First-principles data

clean TiN(100) surface, reaction [C4H9S]* + Mo(NtBu)2(NMe2)2 → NMe2* + [C4H9S]Mo(NtBu)2(NMe2) (Mo(NtBu)2(NMe2)2 = bis(tert-butylimido)bis(dimethylamido)molybdenum) at a full inhibitor layer of butanethiol (bound by BuSH → C4H9S* + ½ H2; 5.6 per nm²), 1.78 nm² slab cell, gas phase at 10 Pa by transition-state theory on rev-vdW-DF2//r2SCAN+rVV10 (remark: not checked against measurements; from a constrained structure, not a true saddle; the reference layer relaxed to a lower form; with estimated vibrations) => base-10 logarithm of the unimolecular rate constant from the adsorbed state in s⁻¹ at 250 °C -74.9
one substitutional tungsten atom on the molybdenum sublattice 4.6 Å below the hexagonal MoSi2(10-11) surface terminated by silicon by rev-vdW-DF2 (remark: this method missed its lab check on pure metals) => formation energy of substitutional W on the Mo site (referenced to the elemental solids) 0.49 eV
gaseous GaH(NMe2)⁺, singlet, cation of: (dimethylamido)hydridogallium by ωB97X-D3(BJ) => zero-point energy 2.448 eV
silanol-terminated SiO2 (α-cristobalite, (101) face) with 4.9 single ≡Si–OH sites per nm², surface O atom (bonded to Si, and to Zr of the adsorbate; 0.4 Å below the adsorbate-free surface's top heavy atom) beside the adsorbed product of the step Zr-O-H* + Hf(NMe2)4 → Zr-O-Hf(NMe2)3* + HNMe2 (earlier: ZrCl4 binds at O-H and loses Cl as HCl, then H2O replaces the grafted group's Cl with OH, releasing HCl (three times)), surface coverage 0.61 nm⁻² by r2SCAN on r2SCAN+rVV10 geometries (remark: the product may have lower forms) => Bader effective charge of oxygen in the ground state -1.48 e, final-state partial charge on O from Bader analysis, including the charge of the core hole -0.85 e
a 3-atom W cluster on Si(100)-(2×1), with one H on each dimer atom, lowest form found, including any reaction with the surface by rev-vdW-DF2 (remark: the same calculation in r2SCAN+rVV10 missed its lab check; an atom lies within the surface; it reacts with the surface, and a lower structure may well be missing) => formation energy per atom relative to the bulk metal 2.44 eV, per-atom atomisation energy of the adsorbed cluster into gas-phase atoms, leaving the clean slab 6.30 eV
amorphous In-Ga-Zn oxide (In:Ga:Zn = 1:1:2), O atom (bonded to 2 In and 1 Ga at 1.92 to 2.17 Å), defect-free, quenched sample 2 by LAK on r2SCAN geometries (remark: such values missed their lab check; a learned potential made the glass; the sign means little, as η is near 1) => ¹⁷O C_Q -3.28 MHz
amorphous ZrO2 on amorphous Al2O3, mean line of the regular O atoms inside the amorphous ZrO2 in a stack by HSE06 ΔSCF (remark: one small model of the interface) => O 1s core-level binding energy referenced to the a-ZrO2 VBM (calibrated against one experimental line) 527.23 eV
gas-phase ion-pair formation e⁻ + Rh(Me-amd)2 → Rh(Me-amd)⁺ + Me-amd⁻ + e⁻, Me-amd: N,N'-dimethylacetamidinato by PBE0-D3(BJ)//ωB97X-D3(BJ) (remark: not checked against measurements) => thermochemical threshold at 0 K 8.55 eV
wurtzite-type GaN doped with beryllium on 2.08% of the cation sites and oxygen on 2.08% of the anion sites, zero pressure, single Ga47BeN47O SQS realization, lowest switching path found with all atoms free to move independently, 48 f.u. by r²SCAN (remark: not checked against measurements) => ferroelectric switching barrier 113.4 meV per formula unit
amorphous InGaZnO4 generated with a cooling rate of 270 K/ps, O atom (bonded to 2 In, 1 Ga and 1 Zn; to 1 In, 1 Ga and 1 Zn without the defect; 3.87 Å from the defect) at an O vacancy (charge +2; the missing O was bonded to 1 In, 1 Ga and 2 Zn; nearest metals Ga at 2.2 Å, In at 2.4 Å, Zn at 2.7 Å, Zn at 2.9 Å and Ga at 3.3 Å) by r²SCAN (remark: not checked against measurements; a learned potential made the glass; without the cell's charged background, about 0.2 eV higher per unit of positive charge; with the core hole its sign may differ) => initial-state O 1s core-level shift (CLS) from the mean O binding energy in the defect-free film 0.54 eV, O 1s binding energy shift in the initial-state approximation, relative to the same atom without the defect 0.56 eV
rhombohedral HfO2 (111) slab model (space group R3, No. 146, 5 cation layers, no substrate), indexed on a 5.1 × 5.1 × 5.1 Å cell, with 4 H2O taken up on each face per 44 Å² cell, faces named by its polarization as cut by LDA on r2SCAN+rVV10 geometries (remark: not checked against measurements; the film left that phase as it relaxed, and what it became depends on the search; some molecules are loosely bound and turn easily; sensitive to the arrangement of H) => vacuum level (VL) offset of the +P face with respect to the −P face 1.44 eV
free-standing SnO2(101) thin film (rutile, P42/mnm, 6 cation layers), 3 HF adsorbed on each surface per 27 Å² cell by one-shot HSE06 on r2SCAN+rVV10 orbitals and geometries (remark: not checked against measurements; some molecules are loosely bound and turn easily; sensitive to the arrangement of H; a one-shot gap may be too wide; the k-mesh can miss a band edge) => electron affinity from the bulk CBM, averaged over both surfaces 6.86 eV